PBEsol run on SrPbP in P4/nmm finished: bulk modulus B0 = 42 GPa
SCAN run on WNbSi in Pmmn finished: electronic DOS in a window of about ±0.2 eV centered on the Fermi energy = 0.468 states/eV per atom
PBEsol run on Mg2HfTiN4 in P2/m finished: bulk modulus B0 = 202 GPa
PBEsol run on CaGeIn4O8 in R3m (remark: doubtful) finished: orientationally averaged effective hole mass (harmonic average) = 2.243 m₀
rVV10 run on LaSc2F3At6 in Cm finished: cell volume per atom = 29.4 Å³/atom
HSE06 run on TiTa2Mn in P4/mmm finished: elastic constant C13 = 128.1 GPa, elastic constant C33 = 288.5 GPa, elastic constant C44 = 117.4 GPa, Hill-averaged Poisson ratio = 0.271, aggregate compressional wave velocity VP = 5.252 km/s, transverse acoustic velocity vT in polycrystalline form = 2.946 km/s
PET-OMat-S (machine-learned potential) run on NbRh3 in Pm-3m, (111) in-plane biaxial strain of -3%, no out-of-plane cell relaxation finished: min. optical phonon freq. at Γ (imag. as negative) = 161.8 cm-1
PBEsol run on NaAlSe2 in C2/c, -1.6% biaxial strain in the (001) plane (remark: without LO-TO splitting) finished: highest-frequency Γ mode without LO–TO splitting = 408 cm-1
r²SCAN run on Nb2PtSi2 in Immm finished: electronic DOS in a window of about ±0.2 eV centered on the Fermi energy = 0.332 states/eV per atom, direction-averaged ωp = 3.515 eV, ρ0λ averaged over transport directions = 19.80 10⁻¹⁶ Ω m²
r²SCAN run on SrPt2ZnCd in I-4m2 finished: electronic DOS in a window of about ±0.2 eV centered on the Fermi energy = 0.366 states/eV per atom, direction-averaged ωp = 5.052 eV, ab-plane unscreened plasma frequency = 4.661 eV, c-axis Drude plasma frequency = 5.755 eV, ρ0λ averaged over transport directions = 15.72 10⁻¹⁶ Ω m², resistivity–mean free path product in the basal plane = 18.73 10⁻¹⁶ Ω m²
rev-vdW-DF2 run on MgLi2SnTe4 in I-4 finished: heat of formation = -0.66 eV per atom
HSE06 run on GaAl4As5 in Imm2 finished: computed minimum vertical band gap = 2.201 eV
TASK run on SiTe2 in I-42d, -0.8% axial strain in the [001] direction finished: computed minimum vertical band gap = 2.390 eV
PBEsol run on MgCdZn2Te3Se in Cm finished: cell volume per atom = 29.1 Å³/atom
PBEsol run on MgGeO3 in R32 finished: heat of formation = -2.16 eV per atom; vs lab value: MgGeO3 (phase not stated): formation enthalpy = -1208.3 kJ/mol (298 K)
HSE06 run on Ca2PF in Pmmn, +2% equibiaxial strain in (001) (remark: without LO-TO splitting) finished: highest-frequency Γ mode without LO–TO splitting = 327 cm-1